First-principles data

Calculations on a freestanding HfO2 membrane with (001) faces and 6 cation layers, derived from the monoclinic P21/c polymorph (1 H2O adsorbed on each surface per 26 Å² cell) with LDA on r²SCAN+rVV10 geometries (remark: not checked against measurements) yield an energy relative to the bulk monoclinic (P21/c) phase and free H2O at 0 K of 107.1 meV per cation.

With PBEsol on r²SCAN+rVV10 geometries, we obtain for a freestanding ZrO2 membrane with (-111) faces and 5 cation layers, derived from the monoclinic P21/c polymorph (3 H2O adsorbed on each surface per 44 Å² cell) (remark: not checked against measurements) an energy relative to the bulk monoclinic (P21/c) phase and free H2O at 0 K of -52.7 meV per cation.

With r²SCAN on r²SCAN+rVV10 geometries, we obtain for a freestanding Hf0.5Zr0.5O2 membrane with (110) faces and 8 cation layers, derived from the monoclinic P21/c polymorph (Hf/Zr in alternate layers, double-sided adsorption, 1 H2O per side, cell area 38 Å²) (remark: not checked against measurements) an energy relative to the bulk monoclinic (P21/c) phase and free H2O at 0 K of 233.3 meV per cation and an energy of the crystal that it was cut from relative to the bulk monoclinic (P21/c) phase of 0.3 meV per cation.